Calculated properties

According to MACE-MPA-0 (machine-learned potential), trigonal Zn-In compound Zn2In3 (P-3m1) (remark: doubtful: it relaxed to a cell whose proportions differ from the given one's by over 8%) has a B_0 of 36 GPa.

At the PBEsol level, hexagonal Zr-Cu-Zn compound Zr2CuZn6 (P6/mmm) shows a B_0 of 108 GPa.

According to HSE06, Ru4Zr3Ge (Im-3m) has a B_0 of 211 GPa.

According to SevenNet-l3i5 (machine-learned potential), tetragonal CaLi2OTe (P4/mmm) has a B_0 of 52 GPa.

According to PET-OMAD-S (machine-learned potential), tetragonal Y-Cu-In compound YCuIn5 (P4/mmm) has a B_0 of 63 GPa.

According to HSE12+SOC, hexagonal barium lead selenide (BaPbSe2) (P63/mmc) has a B_0 of 44 GPa.

According to GFN1-xTB (tight binding), rhombohedral lead cadmium telluride (Pb4CdTe5) (R-3m) has a B_0 of 78 GPa.

According to PET-MAD-S 1.6+D3(BJ) (machine-learned potential), tetragonal gallium aluminum arsenide (Ga3Al4As7) (I-4m2) has a B_0 of 68 GPa.

At the rVV10 level, rhombohedral Se8Sn3Te (R-3m) shows a B_0 of 30 GPa.

According to PBEsol, tetragonal titanium tungsten carbide (Ti2W2C3) (I4/mmm) has a B_0 of 278 GPa.

At the PET-OMAD-S (machine-learned potential) level, orthorhombic lanthanum indium selenide (LaInSe2) (Amm2) shows a B_0 of 53 GPa.

At the PBEsol level, monoclinic Sr-Mg-Al-In compound Sr2MgAl2In (Cm) shows a B_0 of 40 GPa.

At the PET-OMat-S+D3(BJ) (machine-learned potential) level, trigonal zirconium vanadium bromide (ZrVBr6) (P-31m) shows a B_0 of 12 GPa.

At the SevenNet-0 (machine-learned potential) level, tetragonal Hf-Zr-Mo-Ga compound HfZrMoGa (P4mm) shows a B_0 of 134 GPa.

According to PBEsol, hexagonal hafnium molybdenum silicide (HfMoSi) (P-62m) has a B_0 of 196 GPa.

At the PBEsol level, rhombohedral Ba-Rh-Cu compound BaRhCu2 (R3m) shows a B_0 of 69 GPa.

According to PBEsol, LaYSn2 (Amm2) has a B_0 of 66 GPa.

According to PBEsol, monoclinic In6NbSbTe4 (C2/m) has a B_0 of 43 GPa.

According to MACE-MPA-0 (machine-learned potential), rhombohedral ZnSiN2 (zinc silicon nitride) (R3m) has a B_0 of 163 GPa.

At the SevenNet-0 (machine-learned potential) level, rhombohedral hafnium molybdenum tungsten carbide (HfMoWC2) (R3m) shows a B_0 of 237 GPa.

According to PET-OMat-S (machine-learned potential), rhombohedral S3SeTl3V (R3m) has a B_0 of 20 GPa.

At the Stillinger-Weber (force field) level, rhombohedral Cd2SSe4Zn3 (R3m) shows a B_0 of 64 GPa.

According to PET-OMat-S (machine-learned potential), trigonal CGe2NZr4 (P-3m1) has a B_0 of 146 GPa.

At the PBEsol level, tetragonal CMo2Si2Y (P4/mmm) shows a B_0 of 189 GPa.

According to MACE-MPA-0 (machine-learned potential), MgCu3In2 (P-3m1) has a B_0 of 75 GPa.

At the PBEsol level, tetragonal W-Mo-Ru compound W3Mo3Ru2 (P-4m2) shows a B_0 of 299 GPa.

At the PBEsol level, tetragonal GeSSc (P4/nmm) shows a B_0 of 95 GPa.

According to PBEsol, orthorhombic CHf3N3Ti (Pmmm) has a B_0 of 279 GPa.

According to PBEsol, tetragonal Ca-Ag-Zn compound CaAg2Zn2 (I4/mmm) has a B_0 of 68 GPa.

At the PBEsol level, orthorhombic B2Ga3P5 (Imm2) shows a B_0 of 107 GPa.

According to PBEsol, LiCa2SbO (P4/mmm) has a B_0 of 61 GPa.

At the PBEsol level, tetragonal CoNiSc2Zn2Zr2 (I4mm) shows a B_0 of 111 GPa.